formula	space group	case	method	remark	lowest resonance frequency in phonon scattering from the phase shifts, including broad resonances [THz]
4H-SiC	P6_3mc	Ga on the C site, 4H phase, C h-site, charge state 0, spin magnetic moment 1 μ_B	HSE06 (partly with r2SCAN force constants) + T-matrix	not checked against measurements; leaves out scattering by the defect's spin or reorientation; rough, as its electronic state depends on the k-points	3.7
bixbyite In2O3	-	Sr on the In site, In(S6) site, q = -1	r2SCAN + T-matrix	not checked against measurements; the defect's scattering is probably a little low; a charged defect's resonance can depend on the cell's size	1.9
monoclinic ZrO2	P2_1/c	Sn on the Zr site, uncharged	HSE06 (partly with r2SCAN force constants) + T-matrix	not checked against measurements; the host's anharmonic force constants fit less well than usual	6.8
zinc-blende ZnSe	-	Be on the Zn site, uncharged	PBEsol (partly with r2SCAN force constants) + T-matrix	not checked against measurements; a lower structure may have been missed; this charge state may not be the stable one	3.0